Ta2PdSe6 in C2/m, neutral Ta-on-Pd antisite, 45-atom cell by vdW-DF-C09 → average DOS within approximately ±0.4 eV of the Fermi level 0.263 states/eV per atom
CaCo2As2 (calcium cobalt arsenide) in P4/nmm by PBEsol → average volume per atom 15.3 A^3/atom
Au3Ag2In4 in P3m1, neutral In-on-Ag antisite (10-fold site), 36-atom cell, from the pure elements by LDA (remark: doubtful: it includes the strain energy of another functional's geometry) → formation energy -0.87 eV
Co4Pd3Pt3Ni2 intermetallic in P1 by PBEsol → magnetic moment per atom 0.89 μ_B/atom
ordered Mg2Sc3Hf0.5Zr0.5 in I4/mmm by r2SCAN+SOC → formation energy -0.04 eV per atom
Heusler TiCo2Al in Fm-3m, W substituting for Ti, 12.5% W by PBEsol+SOC → average DOS within approximately ±0.4 eV of the Fermi level 0.601 states/eV per atom, net μ_spin per cell 9.759 μB, largest on-site spin moment 0.701 μB, largest orbital moment magnitude on any atom 0.041 μB
SrLa3Zn2 intermetallic in P4/mmm by HSE06 → average DOS within approximately ±0.2 eV of the Fermi level 1.004 states/eV per atom
Ti3TaAl4 in C2/m by r2SCAN+SOC → average DOS within approximately ±0.4 eV of the Fermi level 0.685 states/eV per atom
(100)-oriented Ag2MgSiS4 surface in I-42m, slab thickness = 8.2 Å by HSE06 → E_vac − E_CBM 4.71 eV
NiAgIn4 intermetallic in P4/mmm, neutral antisite Ni on the In sublattice (Ni(In)), 24-atom cell, chemical potentials of the pure elements by r2SCAN (remark: doubtful) → formation energy 1.27 eV
LuHCl, O substituting for H in a sheet, 1 in 8 by HSE12 (remark: doubtful) → net μ_spin per cell 0.500 μB, largest on-site spin moment 0.031 μB
AgZnGa intermetallic in P3m1, Ge-on-Ga substitution (Ge(Ga)), site fraction 1/9 by r2SCAN (remark: doubtful) → substitution energy 0.47 eV
ordered W0.25Mo0.75S0.75Se1.25 in Cm, neutral antisite S on the Mo sublattice (S(Mo)) (next to 2 S and 4 Se), 24-site supercell by HSE06+D3(BJ) → calculated widest band gap in the vicinity of the Fermi level 0.521 eV, calculated HOMO-LUMO gap 0.284 eV
Y2Pt5Si2 (yttrium platinum silicide) in P4/mmm, neutral Si vacancy defect (Vac(Si)), 36-site supercell by PBEsol → average DOS within approximately ±0.4 eV of the Fermi level 0.383 states/eV per atom
SnGeS2Se2 in P21/m, sheet, 2 layers by r2SCAN → hole effective mass m_h* harmonically averaged over directions 0.441 m0
LaNi3GaB (lanthanum nickel gallium boride) in P-31m, neutral antisite Ni on the B sublattice (Ni(B)), 36-site supercell by r2SCAN → average DOS within approximately ±0.4 eV of the Fermi level 0.595 states/eV per atom
TiMn2Ga5 in I4/mmm, (100) surface, 5.7 Å film by r2SCAN (remark: doubtful: the cells may be in different spin or electronic states, so their differences needn't come from the stated change) → magnetic moment per atom 0.92 μ_B/atom
ordered Cd0.25Hg0.375Zn0.375S in P-4, Al-on-Zn substitution (Al(Zn)) (site 1 of 2), site fraction 1/6 by PBEsol → substitution energy -0.19 eV
Hf3ZrS7Se in P3m1, P substituting for S (site 1 of 7), 1 in 28 by PET-OMat-S+D3(BJ) (machine-learned potential) → substitution energy 2.64 eV
Hf2Si in I4/mcm, In substituting for Si, 1 in 8 by HSE06 → average DOS within approximately ±0.4 eV of the Fermi level 0.351 states/eV per atom
SrMgBiI (strontium magnesium bismuth iodide) in R-3m, freestanding sheet, thickness of 2 layers by LDA → cleavage energy 0.14 J/m^2
La2Ir4CuAs3 (lanthanum iridium copper arsenide) in P-4m2 by PBEsol → average DOS within approximately ±0.4 eV of the Fermi level 0.448 states/eV per atom
InSiS3, freestanding sheet by PBEsol → conduction-band effective mass 0.27 m0
NaHoS2 (sodium holmium sulfide) in R-3m by PBEsol+SOC (remark: not the ground state) → magnetic moment per atom 0.97 μ_B/atom
In3Te2SeS in P-1 by r2SCAN → average DOS within approximately ±0.4 eV of the Fermi level 0.225 states/eV per atom
La3PtCu intermetallic in C2/m, (010) surface, slab thickness = 8.1 Å by r2SCAN → calculated energy gap 0.00 eV
TiMn3Ir2Al2 intermetallic in P-4m2 by HISS → average DOS within approximately ±0.4 eV of the Fermi level 0.239 states/eV per atom, degree of spin polarisation around E_F 50.58 %, largest on-site spin moment 4.200 μB
RhCo4Ga5 intermetallic in P4/mmm, (110) surface, slab thickness = 4.1 Å by PBEsol → magnetic moment per atom 0.30 μ_B/atom
ScHfN2 in P4/mmm by OFR2 (remark: doubtful: it includes the strain energy of another functional's geometry) → formation energy -2.16 eV per atom
CrPd3Au intermetallic in C2/c, (001) surface, slab thickness = 6.8 Å by r2SCAN (remark: not the ground state) → average DOS within approximately ±0.2 eV of the Fermi level 0.992 states/eV per atom, degree of spin polarisation around E_F 59.80 %, largest on-site spin moment 3.775 μB
Ti5N (titanium nitride) in C2/c by AM05 → average DOS within approximately ±0.4 eV of the Fermi level 0.967 states/eV per atom
YTi2Co2 in I4/mmm, Fe substituting for Co, 1 in 10 by r2SCAN → average DOS within approximately ±0.4 eV of the Fermi level 0.816 states/eV per atom